Calculated properties

(111)-oriented β-PbF₂ surface, ligand transfer F* + Si(CH3)4 → CH3* + SiF(CH3)3, which hands CH3 to a top Pb atom (originally bonded to 7 F), cell area 1.35 nm²
functional: r2SCAN+rVV10
remark: this method missed its lab check on barriers; a lower path may exist; a surface atom is also pulled from its site
forward activation barrier starting from the adsorbed reactant: 1.84 eV
transition state energy with respect to the separated reactants: 1.41 eV
overall energy barrier, desorption included (largest energy rise from any state to any later state): 1.84 eV

cubic diamond (C), Ar in an interstitial position, N_defect = 1E+20 cm-3, zero defect charge
functional: r2SCAN + T-matrix and Boltzmann transport
remark: this method missed its lab check
κ_lat at 300 K with defect-induced IFC changes alone (defect mass set to zero): 892 W/m-K

amorphous In-Ga-O with In:Ga = 1:2, Ga atom (bonded to 5 O; to 4 O without the defect; 2.66 Å from the defect) at interstitial H (charge +1; as a hydroxyl; nearest metals Ga at 2.3 Å, In at 2.6 Å, In at 2.6 Å, Ga at 2.7 Å and Ga at 2.7 Å)
functional: LAK on r2SCAN geometries
remark: such values missed their lab check; a learned potential made the glass
nuclear quadrupole coupling constant C_Q of ⁷¹Ga: 15.3 MHz

clean monoclinic HfO₂(001) surface, surface Hf atom (bonded to 6 O, and to O of the adsorbate; 1.2 Å below the adsorbate-free surface's top heavy atom) beside intact adsorbed HCOOH, adsorbate coverage of 0.95 per nm²
functional: HSE06 ΔSCF on r2SCAN+rVV10 geometries
remark: its lab check passed, but had no case like this; the surface is metastable, as it has a lower form; its calibration, in a metal, may not carry over; at best metastable, as a reacted form is lower; a bond of the surface opens; less sure for a transition metal in a compound
Hf 4f7/2 BE (vs. E_vac of the adsorbate-free surface, one-point calibration to experiment): 22.25 eV

Ta(110) bearing 3.3 terrace Br per nm², etch step *TaBr + *Br → TaBr2(g) (the Ta is an adatom, and takes Br from the terrace), cell area 1.23 nm²
functional: r2SCAN+rVV10
remark: not checked against measurements; the saddle may be that of another motion
forward activation energy: 0.58 eV
reverse activation energy from the adsorbed products: 0.18 eV

S_O substitutional defect near the interface of amorphous HfO₂ on 1L WS₂, within a-HfO₂, 0.7 Å beyond interface 1, first shell of 2 Hf
functional: HISS
remark: one site in one model; not converged with the cell's size; the same calculation in HSE06 missed its lab check
effective electron correlation energy, U_eff, of the defect in charge state +1: -0.89 eV

C54-TiSi₂(111) surface step SiH₃CH₃(a) → SiH₂CH₃(a) + H(a) (Si-terminated, 10.3 CH₃/nm² preadsorbed), A = 1.36 nm²
functional: r2SCAN+rVV10//rev-vdW-DF2
remark: the same calculation in rev-vdW-DF2 missed its lab check on clean surfaces' barriers; the surface itself rearranges; the layer rearranges into a lower form than its reference; the layer has a lower arrangement that the search missed; the barrier may be too high, as the path starts above the reactants' lowest state; counts from the reactant's rearranged layer; may include a further rebuilding of the surface
activation barrier relative to the adsorbed reactant: 2.31 eV

aqueous Ge-O scission with F⁻ as the etching species (Ge(OH)₃-OGe(OH)₃ cluster for GeO₂), 4 additional explicit water molecules, 1 M etchant, associative mechanism
functional: ωB97M-V/SMD//B3LYP-D4
remark: this method missed its lab check; the change with temperature is unreliable
Gibbs free energy barrier at 80 °C (largest rise from the reactants or any preceding minimum): 61.6 kJ mol⁻¹
log10 k (Eyring, per bond, k in s⁻¹, 80 °C, 1 M etchant): 3.8

free-standing brookite TiO₂(010) slab with 6 cation layers, indexing cell 9.2 Å × 5.4 Å × 5.1 Å, H₂O uptake of 2 per 47 Å² per side
functional: r2SCAN+rVV10
remark: not checked against measurements
cation interlayer distance d_1,2, counted from the surface and averaged over the two sides of the slab: 2.710 Å
cation interlayer distance d_2,3, counted from the surface and averaged over the two sides of the slab: 2.724 Å
cation interlayer distance d_3,4, counted from the surface and averaged over the two sides of the slab: 2.720 Å

Mn_4/SiO₂(101) (α-cristobalite, 2.4 OSiMe3 nm⁻², 2.4 OH nm⁻²)
functional: r2SCAN+rVV10
remark: this method missed its lab check; reactions weren't searched for, so a lower one may exist
energy of the surface-bond-breaking configuration relative to the lowest-energy intact configuration: -1.78 eV

HfSSe (Se-Hf-S from the top) on GaSe in the AbbA BaC stacking, stacking sequence read from the bottom up, capital letters denote anions, lattice-matched by strain
functional: optB86b-vdW
remark: not checked against measurements
E_VBM − E_vac (top side): -5.996 eV
conduction-band minimum (CBM) measured from the upper-surface vacuum level: -5.150 eV

Ta(CH2) adsorbed on N-terminated ε-TaN(10-11)
functional: rev-vdW-DF2
remark: this method missed its lab check
formation energy relative to Ta(s), CH₄(g) and H₂(g): 1.26 eV

surface species AlH₂(Me-amd) on aluminum/ruthenium-terminated RuAl(110), Me-amd: N,N'-dimethylacetamidinate
functional: rev-vdW-DF2
intra-adsorbate C–C bond length: 1.50 Å
intra-adsorbate Al–H bond length: 1.97 Å

gas-phase reaction WCl5 + SiH3OH → W(OSiH3)Cl4 + HCl, second reactant: a molecular model of a lone silanol, in its smallest model; surface modeled: silica
functional: CCSD(T)//ωB97X-D3(BJ)
remark: not checked against measurements; strong spin-orbit coupling is left out; its basis overbinds saddles with such heavy atoms, so the barrier is probably too low
doublet TS enthalpy relative to isolated reactants (T = 298 K): -8.8 kJ mol⁻¹

gaseous Rh(NH2)F5
functional: ωB97X-D3(BJ)
remark: spin-contaminated
dipole moment: 7.06 D

Mg atom inserted into amorphous Ru₇₀Ta₃₀, atom relaxed after insertion at the largest voids, unweighted mean over sites
functional: PBEsol on r2SCAN geometries
remark: not checked against measurements; a learned potential made the glass; other atoms move most in some hops; some hops don't start from their lowest state
solution energy at the saddle point of the lowest-barrier hop, relative to bulk Mg: 2.54 eV

a Ga dangling bond (backed by three As) near the interface of HfO2 on GaAs(110), 1.0 Å into the GaAs from interface 2, the lower (110) face of GaAs against HfO2, total charge 0, reaction: Ga• + HCl → Ga-Cl + H
functional: HISS
remark: one path at one site in one model; the released atom ends up bonded, not free; an end point may not be fully relaxed; not checked against measurements
initial-state energy relative to the isolated neutral dangling bond and gas-phase HCl: 1.20 eV
ETS − E(DB⁰) − E(HCl, gas): 1.69 eV
final-state energy, EFS, with the bare neutral dangling bond and HCl in the gas phase as the energy zero: 0.11 eV

hydrolytic cleavage of the Si-C linkage of SiF₃-CH₂OH by H₃O⁺(aq) (cluster model, low-k film as deposited or plasma-treated), 3 additional explicit water molecules, 1 M etchant, associative mechanism
functional: ωB97M-V/SMD//B3LYP-D4
remark: this method missed its lab check; probably too high, as the hydronium must stay beside the bond
ΔE_elec of the reactant complex vs. separated reactants: -32.6 kJ mol⁻¹
ΔEel(separated reactants → TS1, Si–O formation + 2 H transfers): 4.5 kJ mol⁻¹
ΔEel(separated reactants → intermediate adduct): -28.1 kJ mol⁻¹
electronic energy of the second transition state relative to the separated reactants (Si-O forms, Si-C breaks and H transfer): 100.3 kJ/mol
relative electronic energy of the product complex (separated reactants set to zero): -135.3 kJ mol⁻¹

surface reaction Ru(CO)₄_ads → Ru(CO)₃_ads + CO_ads on Ru(0001) with a H precoverage of 9.8 × 10¹⁴ atoms/cm², A = 1.02 nm²
functional: RPBE//rev-vdW-DF2
ETS relative to the gas-phase reactant: -1.69 eV

amorphous indium gallium zinc oxide with an atomic ratio of In:Ga:Zn = 1:4:1, Ga atom (bonded to 4 O; 3.06 Å from the defect) at an O vacancy (charge 0; the missing O was bonded to 3 Ga; nearest metals Ga at 2.2 Å, Ga at 2.3 Å, Ga at 2.3 Å, Zn at 2.8 Å and Ga at 3.1 Å)
functional: r2SCAN
remark: such values missed their lab check; a learned potential made the glass; includes a lasting rearrangement of the glass
nuclear quadrupole coupling constant C_Q of ⁷¹Ga: -15.4 MHz
asymmetry parameter of the nuclear quadrupole interaction: 0.31

process e⁻ + MoCl₄(OH) → MoCl₄ + OH⁻ (dissociative attachment, gas phase)
functional: CCSD(T)//ωB97X-D3(BJ)
remark: not checked against measurements; some of this molecule's thresholds have a large triples correction
0 K thermochemical limit for the reaction: 0.79 eV

amorphous In-Ga-Zn oxide (In:Ga:Zn = 2:1:3), O atom (bonded to 1 In, 1 Ga and 2 Zn; to 1 Ga and 2 Zn without the defect; 2.61 Å from the defect) at two interstitial H from a split H2 (charge 0; as one H on metal and a hydroxyl; the metals nearest to either H are Zn at 1.7 Å, Zn at 1.8 Å, Zn at 2.2 Å, In at 2.6 Å and In at 2.8 Å)
functional: r2SCAN
remark: not checked against measurements; a learned potential made the glass; with the core hole its sign may differ
ΔEB(O 1s, initial state) with respect to the pristine-film O average: 0.08 eV
initial-state ΔBE(O 1s) vs. the same atom without the defect: -0.09 eV

bare Si0.5Ge0.5(100), with buckled dimers (p(2×2)), Cl atom (bonded to Al; one of 2 alike) of intact adsorbed AlCl3, coverage 0.82 per nm²
functional: HSE06 ΔSCF on r2SCAN+rVV10 geometries
remark: its lab check passed, but had no case like this; one random arrangement of the alloy
Cl 2p3/2 BE (vs. E_vac of the adsorbate-free surface, one-point calibration to experiment): 203.85 eV

Ge, substitutional C complexed with a vacancy, at the measured lattice, charge -3, spin 1/2, about Cs symmetry, nucleus: Ge with 4 Ge at 2.44 to 2.48 Å, 3.55 Å from the atom with the most spin
functional: r2SCAN on HSE06 geometries
remark: the isotropic part lacks core polarization
isotropic ⁷³Ge hyperfine constant: -12.6 MHz
uniaxial part (A∥ − A_iso)/2 of the Ge-73 hyperfine tensor: -2.50 MHz

NbB2 (space group P6/mmm), Cr migration by the vacancy mechanism, on Nb's site, paired with a vacancy of Nb
functional: PBEsol on r2SCAN geometries
local magnetic moment on Cr in the transition state: 0.63 Bohr magnetons

pristine (101̄0) surface of wurtzite ZnO, ordered monolayer of the carboxylic acid C12H22O2 (R-COOH → RCOO* + H*, R = undec-10-enyl, H* on a surface anion), Γ = 3.98 molecules nm⁻², 2/cell
functional: r2SCAN+rVV10 on rev-vdW-DF2 geometries
remark: this kind of calculation missed its lab check; such changes were mostly too negative
work function shift relative to the uncoated surface, from the vacuum potential step in the absence of band bending: -0.12 eV

the reaction (CH3)3CNH2* → CH3C(CH2)(CH3)NH2* + H* on Mo(110) precovered with 10.7 F per nm², 1.12 nm² cell
functional: optB88-vdW//rev-vdW-DF2
remark: the same calculation in rev-vdW-DF2 missed its lab check on clean surfaces' barriers; the layer has a lower arrangement that the search missed; the layer rearranges into a higher form than its reference, and a lower one may exist
TS energy shift, covered minus clean surface, gas-referenced: 0.07 eV

gas-phase formation of Ti(C₂H₅)Cl₃ and Al(C₂H₅)₂(CH₃) from Ti(CH₃)Cl₃ and Al(C₂H₅)₃ via ligand exchange
functional: ωB97X-D3(BJ)
R_Ti–C (reacting bond in reactant 1): 2.01 Å
MBO of the reacting Ti–C bond in reactant 1: 1.20
Hirshfeld stockholder charge of the first reactant's titanium atom: 0.45 e
reacting Al-C bond distance in reactant 2: 1.96 Å
Mayer bond order in reactant 2 of the Al–C bond involved in the reaction: 1.03
Hirshfeld charge at the Al center of the second reactant: 0.57 e

cleavage of the In–P bond by HF in water for the In(OH)₂(H₂O)-PH₂ cluster model of InP, explicit solvation by 6 further H2O, 1 mol dm⁻³ etchant, mechanism in which the metal first coordinates the new ligand
functional: r2SCAN-D4/SMD//B3LYP-D4
remark: this method missed its lab check; includes the metal's uptake of water; the metal may hold too few waters
Gibbs free energy of the reactant complex relative to the separated reactants at 25 °C: -44.0 kJ mol⁻¹
G(TS1) − G(separated reactants) for H transfer at 25 °C: 20.4 kJ mol⁻¹
relative Gibbs free energy of INT1 vs. separated reactants (bond intact, no new non-water group on the metal, 25 °C): -13.3 kJ mol⁻¹
Gibbs energy of TS II relative to the separated reactants, In–F bond formation and In–O bond cleavage, 25 °C: 11.2 kJ mol⁻¹
Gibbs energy of the 2nd intermediate with respect to the infinitely separated reactants at 25 °C (bond retained, new group other than water coordinated to the metal): -25.0 kJ mol⁻¹
relative Gibbs energy of the post-reaction complex (25 °C, separated reactants as zero): -23.4 kJ mol⁻¹

P-4m2 Si₃Ge with 1.9×10²⁰ C atoms/cm³ occupying 0.521% of the Si positions, ordered alloy, neutral dopant array, 4 Si nearest neighbours, unrelaxed cell (undoped r2SCAN lattice), site symmetry -42m, SOC off
functional: TASK on r2SCAN geometries
remark: not checked against measurements; another form is close in energy, and other methods may prefer it
Γ→Z conduction valley energy at fraction 0.33 relative to the conduction band edge (undoped host): 0.254 eV
variation with doping of Ec − E_CBM for the valley at 0.33 of the way from Γ to Z: 0.013 eV

tetragonal rutile SnO₂, Mo-for-Sn substitution, net spin moment: 0 μB for charge +2, 1 μB for charge +1
functional: DD-r2SCAN
remark: such values missed their lab check
PL FWHM (0 K, electron capture, initial charge +2): 0.52 eV
emission linewidth at 0 K for hole capture by the +1 charge state: 0.50 eV

WC (space group P6̄m2), Au-for-W substitution, Δμi ≤ 0 and vacancy E_f ≥ 0 as the only bounds on the rich limits, no limits from other compounds
functional: PBEsol on r2SCAN geometries
remark: not checked against measurements
defect formation energy of dissolved Au, W-rich chemical potentials, bulk Au reference: 5.42 eV
defect formation energy of dissolved Au, C-rich chemical potentials, bulk Au reference: 4.93 eV